crystal  case  theory  remark  isotropic hyperfine parameter a for ²⁷Al [MHz]  b(²⁷Al) = (A_∥ − A_iso)/2 [MHz]
aluminum nitride  point defect Co_Al, charge -2, spin 1, about C1 symmetry, nucleus: Al with 4 N at 1.81 to 1.92 Å, 3.15 Å from the atom with the most spin  DD-PBE0 on HSE06 geometries  the isotropic part lacks core polarization  3.63  0.65